Calculated properties

HSE06 gives Th3Pt3Bi4 [I-43d] a computed minimum direct energy gap of 1.14 eV.